First-principles data

| Crystal | Space group | Functional | E_form [eV/atom] |
|---|---|---|---|
| FrBi₄F₁₃ | I4̄, tetragonal | DFT-r2SCAN | -2.6 |
| WPd₇ | I4/mmm, tetragonal | DFT-r2SCAN | -0.1 |
| MgMn2V4O12 | C2 | r2SCAN+U | -2.4 |
| K₂TlYCl₆ | P2₁/c, monoclinic | r2SCAN+rVV10 | -2.3 |